According to optB88-vdW//rev-vdW-DF2, NH surface species on an Al₃Ta(110) slab with aluminum termination (remark: the same calculation in rev-vdW-DF2 missed its lab check) has a formation energy relative to NH₃(g) and H₂(g) of -1.03 eV.
According to r²SCAN+rVV10//rev-vdW-DF2, Hf(HCl)(NH)Cl₂ adsorbed on HfN(100) exposing both Hf and N atoms (remark: the same calculation in rev-vdW-DF2 missed its lab check) has a formation energy relative to Hf(s), HCl(g), NH₃(g) and H₂(g) of -6.97 eV.
According to r2SCAN meta-GGA, self-trapped holes (a peroxide at charge +2) in amorphous In-Ga-Zn oxide (In:Ga:Zn = 3:1:2) (on atoms within a few Å of an O site at the top of the valence band, originally bonded to Zn at 1.96 Å, In at 2.05 Å, In at 2.07 Å, Fermi level at the conduction band minimum, against the perfect film) (remark: a learned potential made the glass; not checked against measurements, and a related check on crystals missed; a single hole may be bound too weakly; one site in one model; the holes would rather be in the valence band) has a defect formation energy E^f[X^q] for q = +1 of 1.23 eV.
At the HSE06 hybrid DFT level, H_i near the SiO₂/4H-SiC interface, polar (0001) and (000-1) faces (1.6 Å into the amorphous SiO2 from interface 1, the Si face, (0001), of 4H-SiC against SiO2, bonded to 1 O at charge +1, bonded to 1 Si at charge -1, Fermi level at the VBM of 4H-SiC, against H2 molecules) (remark: one site in one model; not checked against measurements) shows an E^f (q = +1) of -0.99 eV.